According to DFT (r2SCAN), the (210) facet of Sc-Tc-Al compound Sc2TcAl (space group Fm-3m) has an electron work function of 3.50 eV.
According to DFT (r2SCAN), the (100) facet of Sc-Zr-Os compound ScZr4Os5 (space group P4/m) has an electron work function of 3.64 eV.
According to DFT (r2SCAN), the (11-20) surface of Ni3Be2Si2 (space group R-3m) (no spin) has an electron work function of 4.97 eV.
At the DFT (r2SCAN) level, the (10-10) facet of Ba-Hg compound BaHg5 (space group P6/mmm) shows an electron work function of 3.78 eV.
At the DFT (r2SCAN) level, the (321) facet of Cd-In compound CdIn (space group I41/a) shows an electron work function of 3.89 eV.
According to r2SCAN+rVV10, the (210) surface of Ba2ZnTaO6 (space group Fm-3m) has an electron work function of 5.42 eV.
At the DFT (r2SCAN) level, the (116) surface of Cs2Zn2As2Cl (space group I4/mmm) shows an electron work function of 3.24 eV.
At the DFT (r2SCAN) level, the (110) facet of Ti-Ru-Ir-Al compound TiRuIrAl (space group F-43m) shows an electron work function of 4.61 eV.